Simulation summary

AuBa4Mg (space group P21/m) by r2SCAN → slope of ln(magnetic moment) vs. ln(volume) 1.67, inverse volume compressibility 12.5 GPa
AlMnRuTi (space group F-43m) by r2SCAN → slope of ln(magnetic moment) vs. ln(volume) 1.95, inverse volume compressibility 139 GPa
CrS4TiZn (space group Imma) by r2SCAN → slope of ln(magnetic moment) vs. ln(volume) 0.58, inverse volume compressibility 90.2 GPa
Ag2AsS4Sr (space group I222) by r2SCAN → slope of ln(magnetic moment) vs. ln(volume) 1.01, inverse volume compressibility 41.5 GPa